Calculated properties

trigonal Al2BiSb2 (P3m1), gap: HSE06, wavelength: 405, period: 100, width: 30, height: 150
functional: Meep, on r2SCAN
wire-grid extinction ratio at 405 nm: 28.1 dB
wire-grid transmittance at 405 nm: 69 %